Computed values

Calculations on Ag4Cd2InGa (space group Cmmm) with hybrid DFT (HSE06) yield a N(E) within ~0.2 eV of E_F of 0.229 states/eV per atom.

With DFT-PBEsol, we obtain for AlPt2Sc (space group P6_3/mmc, No. 194) a second-order elastic constant C33 of 242.8 GPa, a second-order elastic constant C44 of 52.33 GPa, a VRH Poisson's ratio of 0.362, a longitudinal wave speed c_L in a polycrystal of 4.500 km s⁻¹, a v_t (polycrystal) of 2.094 km s⁻¹ and a Θ_D (elastic) of 274.6 K.

With PET-OMAD-S (machine-learned potential), we obtain for Al2C3GaZr6 (space group C2/m, No. 12) a heat of formation of -0.74 eV per atom.

With revTPSS, we obtain for CaCu2GeTi (space group I-4m2, No. 119) a heat of formation of -0.21 eV per atom.